Calculated properties

Within DFT (PBE), HfWN (space group Cmmm) is found to have a density of states within about 0.2 eV of the Fermi level of 0.654 states/eV per atom. Within hybrid DFT (HSE06), GaAl₃As₄ (space group Pmm2) is found to have a theoretical band gap of 0.00 eV. Experiment gives Ga0.25Al0.75As (alloy, F-43m) a band gap of 2.0 eV (300 K, indirect, Schottky barrier photoresponse).